Calculated properties

crystal  case  functional  remark  result
amorphous In-Ga mixed oxide with a molar In-to-Ga ratio of 2:1  O atom (neighbours In at 2.08 Å (which has 5 O), In at 2.15 Å (5 O), In at 2.24 Å (6 O)), quenched, defect-free, sample ID 4  r²SCAN  not checked against measurements; a learned potential made the glass  initial-state contribution to the O 1s binding energy shift from the average over O atoms in the defect-free film -0.30 eV
amorphous 3:1:2 indium-gallium-zinc oxide  O atom (bonded to 3 In and 1 Zn; 2.86 Å from the defect) at an O vacancy with one H 2.8 Å away (charge -1; as H on metal; the missing O was bonded to 1 In, 1 Ga and 2 Zn; the metals nearest to the vacant site are Ga at 1.5 Å, In at 1.8 Å, Zn at 2.7 Å, Zn at 2.9 Å and Zn at 3.0 Å)  r²SCAN  not checked against measurements; a learned potential made the glass; it may ionize in a larger cell; metals trap two of the electrons, and in HSE06 such forms are almost never as stable as charge +1; without the cell's charged background, about 0.2 eV higher per unit of positive charge; with the core hole its sign may differ  initial-state contribution to the O 1s binding energy shift from the average over O atoms in the defect-free film -0.24 eV; initial-state oxygen 1s core-electron binding energy minus that of the same atom without the defect -0.20 eV
amorphous In-Ga-Zn oxide (In:Ga:Zn = 1:3:6)  O atom (bonded to 4 Zn; 3.86 Å from the defect) at an O vacancy holding one H (charge -1; as H on metal; the missing O was bonded to 1 Ga and 3 Zn; nearest metals Zn at 1.5 Å, Ga at 1.7 Å, Zn at 2.0 Å, Zn at 2.3 Å and Ga at 3.4 Å)  r²SCAN  not checked against measurements; a learned potential made the glass; metals trap two of the electrons, and in HSE06 such forms are almost never as stable as charge +1; without the cell's charged background, about 0.2 eV higher per unit of positive charge; with the core hole its sign may differ  initial-state contribution to the O 1s binding energy shift from the average over O atoms in the defect-free film -0.19 eV; initial-state oxygen 1s core-electron binding energy minus that of the same atom without the defect -0.03 eV
amorphous 3:1:1 indium-gallium-zinc oxide  O atom (bonded to 2 In, 1 Ga and 1 Zn; 3.18 Å from the defect) at interstitial H (charge -1; as H on metal; nearest metals In at 1.9 Å, In at 1.9 Å, Ga at 3.2 Å, Ga at 3.3 Å and Ga at 3.3 Å)  r²SCAN  not checked against measurements; a learned potential made the glass; usually not the lowest form at this charge; without the cell's charged background, about 0.2 eV higher per unit of positive charge; with the core hole its sign may differ  initial-state contribution to the O 1s binding energy shift from the average over O atoms in the defect-free film 0.61 eV; initial-state oxygen 1s core-electron binding energy minus that of the same atom without the defect -0.07 eV
amorphous 1:1:4 indium-gallium-zinc oxide  O atom (bonded to 2 In and 1 Ga; 3.29 Å from the defect) at an O vacancy holding one H (charge -1; as H on metal; the missing O was bonded to 1 In and 3 Zn; nearest metals Zn at 1.7 Å, Zn at 1.9 Å, Zn at 2.0 Å, In at 2.4 Å and Zn at 3.6 Å)  r²SCAN  not checked against measurements; a learned potential made the glass; it may ionize in a larger cell; metals trap two of the electrons, and in HSE06 such forms are almost never as stable as charge +1; includes a lasting rearrangement of the glass; without the cell's charged background, about 0.2 eV higher per unit of positive charge; with the core hole its sign may differ  initial-state contribution to the O 1s binding energy shift from the average over O atoms in the defect-free film -0.18 eV; initial-state oxygen 1s core-electron binding energy minus that of the same atom without the defect 0.23 eV
amorphous 10:1:1 indium-gallium-zinc oxide  O atom (bonded to 2 In and 1 Zn; to 2 In, 1 Ga and 1 Zn without the defect; 2.52 Å from the defect) at interstitial H (charge +1; as a hydroxyl; nearest metals In at 2.8 Å, Zn at 2.8 Å, In at 2.9 Å, Ga at 3.4 Å and In at 3.7 Å)  r²SCAN  not checked against measurements; a learned potential made the glass; includes a lasting rearrangement of the glass; without the cell's charged background, about 0.2 eV higher per unit of positive charge; with the core hole its sign may differ  initial-state contribution to the O 1s binding energy shift from the average over O atoms in the defect-free film -0.26 eV; initial-state oxygen 1s core-electron binding energy minus that of the same atom without the defect -0.71 eV
amorphous In-Ga-Zn oxide (In:Ga:Zn = 2:3:1)  O atom (bonded to 1 In and 2 Ga; 3.94 Å from the defect) at an O vacancy (charge 0; the missing O was bonded to 2 In, 1 Ga and 1 Zn; nearest metals Zn at 1.4 Å, In at 1.8 Å, In at 2.3 Å, Ga at 2.7 Å and Ga at 3.8 Å)  r²SCAN  not checked against measurements; a learned potential made the glass; with the core hole its sign may differ  initial-state contribution to the O 1s binding energy shift from the average over O atoms in the defect-free film 0.01 eV; initial-state oxygen 1s core-electron binding energy minus that of the same atom without the defect -0.08 eV
amorphous In-Ga mixed oxide with a molar In-to-Ga ratio of 3:1  O atom (bonded to 4 In; 3.26 Å from the defect) at an O vacancy holding two H (charge +2; as one H on metal and a hydroxyl; the missing O was bonded to 4 In; nearest metals In at 2.2 Å, In at 2.2 Å, In at 2.2 Å, In at 2.7 Å and In at 3.8 Å)  r²SCAN  not checked against measurements; a learned potential made the glass; without the cell's charged background, about 0.2 eV higher per unit of positive charge; with the core hole its sign may differ  initial-state contribution to the O 1s binding energy shift from the average over O atoms in the defect-free film 0.69 eV; initial-state oxygen 1s core-electron binding energy minus that of the same atom without the defect 0.23 eV
amorphous 1:4:1 indium-gallium-zinc oxide  O atom (bonded to 1 In and 2 Ga; 2.84 Å from the defect) at interstitial H (charge -1; as a hydroxyl; nearest metals Ga at 2.3 Å, Ga at 2.5 Å, Ga at 2.5 Å, Ga at 2.9 Å and In at 3.3 Å)  r²SCAN  not checked against measurements; a learned potential made the glass; metals trap two of the electrons, and in HSE06 such forms are almost never as stable as charge +1; includes a lasting rearrangement of the glass; without the cell's charged background, about 0.2 eV higher per unit of positive charge; with the core hole its sign may differ  initial-state contribution to the O 1s binding energy shift from the average over O atoms in the defect-free film -0.37 eV; initial-state oxygen 1s core-electron binding energy minus that of the same atom without the defect -0.21 eV
amorphous In-Ga mixed oxide with a molar In-to-Ga ratio of 1:5  O atom (of a hydroxyl; neighbours Ga at 1.86 Å (which has 5 O), In at 2.26 Å (6 O); H at 0.982 Å; 0.98 Å from the defect) at interstitial H (charge +1; as a hydroxyl; nearest metals Ga at 2.3 Å, Ga at 2.5 Å, Ga at 2.7 Å, In at 2.9 Å and In at 3.1 Å)  r²SCAN  not checked against measurements; a learned potential made the glass; without the cell's charged background, about 0.2 eV higher per unit of positive charge; with the core hole its sign may differ  initial-state contribution to the O 1s binding energy shift from the average over O atoms in the defect-free film 0.12 eV; initial-state oxygen 1s core-electron binding energy minus that of the same atom without the defect 0.84 eV
amorphous In-Zn oxide (In:Zn = 1:1)  O atom (of a hydroxyl; neighbours Zn at 2.03 Å (which has 4 O), In at 2.22 Å (6 O), In at 2.41 Å (5 O); H at 0.980 Å; 0.98 Å from the defect) at interstitial H (charge +1; as a hydroxyl; nearest metals In at 2.4 Å, Zn at 2.4 Å, In at 2.7 Å, Zn at 2.7 Å and In at 2.7 Å)  r²SCAN  not checked against measurements; a learned potential made the glass; without the cell's charged background, about 0.2 eV higher per unit of positive charge; with the core hole its sign may differ  initial-state contribution to the O 1s binding energy shift from the average over O atoms in the defect-free film 0.91 eV; initial-state oxygen 1s core-electron binding energy minus that of the same atom without the defect 1.55 eV
amorphous In-Zn mixed oxide with a molar In-to-Zn ratio of 1:5  O atom (bonded to 4 Zn; 2.76 Å from the defect) at an O vacancy with one H 3.5 Å away (charge -1; as H on metal; the missing O was bonded to 1 In and 3 Zn; the metals nearest to the vacant site are In at 1.6 Å, Zn at 1.9 Å, Zn at 2.6 Å, Zn at 2.6 Å and Zn at 3.0 Å)  r²SCAN  not checked against measurements; a learned potential made the glass; metals trap two of the electrons, and in HSE06 such forms are almost never as stable as charge +1; includes a lasting rearrangement of the glass; without the cell's charged background, about 0.2 eV higher per unit of positive charge; with the core hole its sign may differ  initial-state contribution to the O 1s binding energy shift from the average over O atoms in the defect-free film -0.29 eV; initial-state oxygen 1s core-electron binding energy minus that of the same atom without the defect -0.23 eV
amorphous InGaZnO4 (cooled at 270 K/ps)  O atom (bonded to 1 In, 1 Ga and 1 Zn; 3.22 Å from the defect) at an O vacancy with one H 2.1 Å away (charge -1; as H on metal; the missing O was bonded to 1 Ga and 3 Zn; the metals nearest to the vacant site are Ga at 1.7 Å, Zn at 1.8 Å, Zn at 2.0 Å, Zn at 2.6 Å and Zn at 2.7 Å)  r²SCAN  not checked against measurements; a learned potential made the glass; it may ionize in a larger cell; metals trap two of the electrons, and in HSE06 such forms are almost never as stable as charge +1; includes a lasting rearrangement of the glass; without the cell's charged background, about 0.2 eV higher per unit of positive charge; with the core hole its sign may differ  initial-state contribution to the O 1s binding energy shift from the average over O atoms in the defect-free film 0.06 eV; initial-state oxygen 1s core-electron binding energy minus that of the same atom without the defect 0.12 eV
amorphous In-Ga mixed oxide with a molar In-to-Ga ratio of 1:2  O atom (bonded to 1 In and 2 Ga; 3.10 Å from the defect) at interstitial H (charge +1; as a hydroxyl; nearest metals Ga at 2.4 Å, Ga at 2.5 Å, In at 2.5 Å, Ga at 2.6 Å and In at 2.8 Å)  r²SCAN  not checked against measurements; a learned potential made the glass; without the cell's charged background, about 0.2 eV higher per unit of positive charge; with the core hole its sign may differ  initial-state contribution to the O 1s binding energy shift from the average over O atoms in the defect-free film -0.18 eV; initial-state oxygen 1s core-electron binding energy minus that of the same atom without the defect 0.03 eV
amorphous In-Ga-Zn oxide (In:Ga:Zn = 3:2:1)  O atom (bonded to 2 In and 1 Ga; 3.36 Å from the defect) at an O vacancy holding one H (charge +1; as H on metal; the missing O was bonded to 3 In; nearest metals In at 2.0 Å, In at 2.5 Å, In at 3.2 Å, In at 3.3 Å and Ga at 3.5 Å)  r²SCAN  not checked against measurements; a learned potential made the glass; without the cell's charged background, about 0.2 eV higher per unit of positive charge; with the core hole its sign may differ  initial-state contribution to the O 1s binding energy shift from the average over O atoms in the defect-free film 0.03 eV; initial-state oxygen 1s core-electron binding energy minus that of the same atom without the defect -0.01 eV
amorphous Ga-Zn oxide (Ga:Zn = 1:1)  O atom (bonded to 1 Ga and 2 Zn; 3.52 Å from the defect) at interstitial H (charge +1; as a hydroxyl; nearest metals Ga at 2.4 Å, Zn at 2.6 Å, Ga at 3.2 Å, Zn at 3.4 Å and Zn at 3.6 Å)  r²SCAN  not checked against measurements; a learned potential made the glass; includes a lasting rearrangement of the glass; without the cell's charged background, about 0.2 eV higher per unit of positive charge; with the core hole its sign may differ  initial-state contribution to the O 1s binding energy shift from the average over O atoms in the defect-free film -0.21 eV; initial-state oxygen 1s core-electron binding energy minus that of the same atom without the defect -0.15 eV